DFT results

Formula & Symmetry & Case & Functional & Remark & Result \\
\hline
V5Ni & Cmmm & at 4.5 GPa & DFT-PBEsol & - & volume 12.2 Å³/atom \\
PtAu$_{3}$ & P-6m2 & - & DFT-r2SCAN & - & resistivity from phonons at 300 K (in the basal plane) 4.128 μΩ cm; resistivity from phonons at 300 K (along c) 5.727 μΩ cm; electron-phonon coupling constant λ 0.266; electrons' mean free path at 300 K 23.93 nm \\
SnGe$_{3}$S$_{2}$Se$_{2}$ & R3m & (0001)-plane biaxial strain: -1.5% & DFT-r2SCAN & doubtful: it relaxed to a cell whose proportions differ from the given one's by over 8% & energy relative to the unstrained cell 1.500 meV/atom; mean in-plane stress, positive in tension -0.544 GPa \\
Ag$_{2}$MgSnS$_{3}$Se & Cm & - & r²SCAN0 & - & calculated band gap 2.46 eV \\
ZrTa$_{2}$C$_{3}$ & Immm & - & DFT-PBEsol & without LO-TO splitting & top optical phonon 641 cm-1 \\
Be$_{3}$Mg$_{5}$S$_{6}$Se$_{2}$ & P3m1 & - & DFT-r2SCAN & - & mean electron mass 0.48 m_e \\
In2PSb & C2/m & - & DFT-r2SCAN & - & energy of formation -0.06 eV/atom \\
ScZnRhO$_{4}$ & Imma & (100)-plane biaxial strain: +1.5% & DFT-PBEsol & - & energy relative to the unstrained cell 3.816 meV/atom; mean in-plane stress, positive in tension 3.638 GPa \\
Cd$_{3}$ZnSe$_{3}$Te & Pm & - & Stillinger-Weber (force field) & without LO-TO splitting & top optical phonon 302 cm-1 \\
NbRuRhAl & P4mm & - & DFT-PBEsol & - & elastic Debye temperature 432.0 K \\
Ta$_{3}$HfW$_{2}$ & P4/mmm & - & DFT-PBEsol & - & bulk modulus 205 GPa \\
PtAg$_{2}$CuAl$_{4}$ & P3m1 & - & vdW-DF-C09 & - & volume 15.9 Å³/atom \\
Ga$_{2}$S$_{2}$Se & Cc & (001)-plane biaxial strain: -2% & PET-OMat-S (machine-learned potential) & - & volume 23.6 Å³/atom \\
Mg$_{2}$Sc$_{3}$AlO$_{8}$ & R-3m & - & DFT-PBEsol & - & energy of formation -3.27 eV/atom \\
Cd2Zn3S2Se3 & Imm2 & +1.5% biaxial strain in the (001) plane & Stillinger-Weber (force field) & - & energy relative to the unstrained cell 3.463 meV/atom; mean in-plane stress, positive in tension 1.578 GPa \\
Cs$_{2}$CdZrO$_{4}$ & I-4 & - & DFT-PBEsol & - & elastic constant C33 36.32 GPa; elastic constant C44 14.76 GPa; Poisson's ratio (Hill average) 0.371; longitudinal speed of sound in a polycrystal 3.312 km/s; transverse speed of sound in a polycrystal 1.502 km/s; elastic Debye temperature 182.0 K \\